Calculated properties

According to r²SCAN+rVV10, wurtzite AlN with Mg on 16.7% of the cation sites and Zr on 16.7% of the cation sites ((0001) film at -2% biaxial strain, one quasi-random Al32Mg8Zr8N48 cell) has a mass per unit volume of 3.788 g/cc, an effective polar phonon frequency perpendicular to c of 613 1/cm and an effective frequency of polar phonons polarized along c of 519 1/cm.

At the r²SCAN+rVV10 level, charge-compensated Al-doped tetragonal ZrO2 (P42/nmc) with Al on 6.25% of cation sites and vacancies on 1.56% of O sites (clamped to the polar phase's (111) plane at -2% biaxial strain, in its own lowest orientation, one quasi-random Zr30Al2O63 cell) shows a mass per unit volume of 5.927 g/cc and an effective polar phonon frequency ω_eff of 209 1/cm.

At the r²SCAN+rVV10 level, wurtzite AlN doped with Zr (6.25% of cation sites), charge-compensated by cation vacancies (2.08% of cation sites) ((0001) film at -1% biaxial strain, one quasi-random Al44Zr3N48 cell) shows a mass per unit volume of 3.514 g/cc, an effective polar phonon frequency perpendicular to c of 666 1/cm and an effective frequency of polar phonons polarized along c of 523 1/cm.

According to rev-vdW-DF2, solid Zn(tmeda)(OAc)2 (molecular crystal, space group C2/c, 2 formula units per primitive cell) has a volumetric mass density of 1.513 g/cc and a length of the crystallographic unique axis of 7.221 angstrom.